Simulation summary

formula & symmetry & functional & remark & mixing enthalpy with respect to R3 InAlO3 and R3 InGaO3 [meV atom⁻¹] \\
\hline
In2AlGaO6 & R3, rhombohedral & HSE06 & doubtful: it includes the strain energy of another functional's geometry & 10.44 \\